Relaxed structures from a DFT study of Ca on Y's site next to Ge on Y's site in Y2O3 (Ia-3); on the Y site with 6 O at a mean 2.28 Å and the Y site with 6 O at a mean 2.28 Å

They can include metastable forms, forms that only their symmetry keeps from distorting, and reference structures, such as a clean host or a free molecule. Many lattices were held, and may come from another functional. Learned potentials proposed many of the starting structures, and made any amorphous part.

A supercell with the defect (1 Ca, 1 Ge, 96 O and 62 Y atoms, charge +2, net moment 2 μB), relaxed in HSE06:
160
Lattice="0 -10.6089 -10.6089 -10.6089 10.6089 0 10.6089 0 -10.6089" pbc="T T T"
Ca -0.045 -0.007 -21.163
O 6.789 -6.685 -20.173
O 9.518 -9.072 -19.797
O 1.428 -1.111 -19.671
Y 7.611 -5.31 -18.569
Y -2.304 0.009 -18.566
Y 5.318 -2.653 -18.215
Y -0.012 2.643 -18.213
O 9.227 -6.339 -17.391
O 3.931 -4.262 -17.406
O 1.375 1.048 -17.391
O 6.349 -6.794 -17.288
O 1.046 -3.832 -17.282
O -1.054 -1.494 -17.264
O 6.797 -3.922 -16.96
O 3.824 -1.387 -16.964
O -1.499 1.382 -16.92
Y 7.953 -7.611 -15.912
Y 0.008 -5.301 -15.914
Y 5.314 -5.292 -15.917
Y 2.652 -2.999 -15.913
Y -2.645 -2.317 -15.907
Y -0.007 0 -15.9
Y 5.302 0.003 -15.908
Y 2.647 2.308 -15.907
O 3.836 -6.717 -14.872
O -1.488 -3.944 -14.87
O 9.114 -3.92 -14.868
O 1.487 -1.387 -14.863
O -3.902 1.379 -14.859
O 4.256 -3.831 -14.53
O -4.285 -1.491 -14.53
O 6.361 -1.493 -14.537
O 1.044 1.492 -14.526
O -1.046 3.83 -14.534
O 6.681 -6.354 -14.399
O 1.379 -4.278 -14.411
O -1.402 -1.053 -14.404
O 3.924 1.047 -14.425
O 3.725 -9.641 -14.327
Y 5.314 -7.92 -13.589
Y 0 -2.652 -13.604
Ge 2.63 -10.58 -13.266
Y -2.306 -5.296 -13.252
Y 2.997 -5.303 -13.26
Y -3.022 0.001 -13.26
Y 2.304 0 -13.261
Y -2.311 5.304 -13.258
Y 7.621 0.015 -13.249
Y -0.058 -7.934 -12.861
Y -5.3 -2.684 -12.931
Y 5.309 -2.648 -12.916
Y -0.001 2.655 -12.918
O 1.739 -9.472 -12.193
O -6.906 -0.956 -12.226
O 1.392 -6.416 -12.066
O 6.693 -4.254 -12.094
O -3.926 -4.247 -12.123
O 3.921 -1.052 -12.097
O -1.403 1.053 -12.102
O 1.378 4.276 -12.117
O 4.275 -6.78 -11.985
O -1.048 -3.815 -11.983
O 1.038 -1.488 -11.987
O -4.282 1.499 -11.988
O 6.335 1.48 -11.992
O 4.254 3.835 -11.995
O -1.022 6.835 -12
O 3.809 -3.93 -11.657
O -3.904 -1.374 -11.66
O 6.798 -1.376 -11.658
O 1.48 1.386 -11.652
O -1.494 3.94 -11.653
O -1.494 -6.666 -11.643
Y 2.711 -7.592 -10.612
Y -0.002 -5.304 -10.596
Y 5.323 -5.283 -10.611
Y -2.662 -2.995 -10.608
Y 2.651 -2.306 -10.618
Y -5.301 0.049 -10.583
Y -0.004 0.005 -10.623
Y 5.305 -0.003 -10.613
Y -2.651 2.322 -10.614
Y 7.957 2.291 -10.596
Y 2.653 3 -10.614
Y 0.003 5.304 -10.606
Y 5.313 5.295 -10.606
Y -2.647 7.633 -10.588
Y -7.926 -2.357 -10.489
O 1.487 -3.931 -9.558
O -1.507 -1.376 -9.569
O -6.834 1.375 -9.583
O 3.807 1.383 -9.555
O -3.822 3.924 -9.556
O 1.503 6.667 -9.555
O -1.531 9.201 -9.494
O -6.305 -1.481 -9.259
O 1.069 -6.827 -9.244
O -4.257 -3.817 -9.234
O 4.253 -1.497 -9.218
O -1.065 1.495 -9.225
O 1.044 3.812 -9.236
O -4.258 6.795 -9.22
O -1.381 -4.256 -9.122
O 1.373 -1.039 -9.126
O -3.948 1.042 -9.13
O 6.668 1.037 -9.115
O -6.697 4.251 -9.143
O 3.926 4.261 -9.124
O -1.374 6.33 -9.128
Y 0.007 -2.652 -8.319
Y -5.309 2.661 -8.291
Y 5.317 2.653 -8.314
Y -0.016 7.971 -8.286
Y 2.297 -5.312 -7.961
Y -2.314 -0.005 -7.977
Y 2.996 -0.009 -7.982
Y -2.984 5.3 -7.958
Y 2.313 5.307 -7.96
Y -7.627 -0.004 -7.934
Y -0.002 2.656 -7.629
Y -5.293 7.946 -7.62
O -3.911 -1.044 -6.799
O 1.388 1.032 -6.784
O -1.372 4.238 -6.785
O -6.692 6.351 -6.772
O -3.951 9.563 -6.776
O 1.066 -3.774 -6.67
O -1.012 -1.476 -6.68
O -6.35 1.496 -6.685
O 4.277 1.484 -6.66
O -4.253 3.802 -6.684
O 1.505 3.915 -6.369
O -3.814 6.677 -6.353
O 3.773 -1.379 -6.325
O -1.469 1.357 -6.335
O -9.119 3.945 -6.345
Y -0.05 0.009 -5.355
Y 2.7 2.365 -5.404
Y -0.002 -5.304 -5.316
Y -2.67 -2.3 -5.312
Y -2.655 2.989 -5.297
Y -5.282 5.279 -5.3
Y -7.881 7.571 -5.323
Y -5.292 10.565 -5.332
O -3.81 1.377 -4.262
O -6.799 3.935 -4.253
O 0.838 1.81 -4.127
O -1.349 -1.042 -3.853
O -1.017 3.775 -3.911
O -6.329 6.78 -3.932
O 1.659 -1.005 -3.762
O -3.906 4.25 -3.817
O -9.215 6.452 -3.838
Y -0.054 -2.676 -3.028
Y -5.308 2.646 -2.995
Y -7.611 5.311 -2.646
O -1.39 1.096 -1.51
O -9.716 8.807 -1.2
O -6.77 6.722 -1.044
